Compound; Symmetry; Method; Remark; Result
ErTiSb; I4/mmm, no. 139; r2SCAN; 4f moments left out; "max. atomic moment 1.27 Bohr magnetons; net magnetization 0.00 T; absolute spin polarisation at the Fermi level 0.00 %; energetic preference for ferromagnetism over the lowest-lying alternative ordering -43 meV per magnetic atom"
Cu16Mg7TiO32; C2; r2SCAN+U; the magnetic order is undecided; "max. atomic moment 0.66 Bohr magnetons; net magnetization 0.04 T; energetic preference for ferromagnetism over the lowest-lying alternative ordering 0.0 meV per magnetic atom"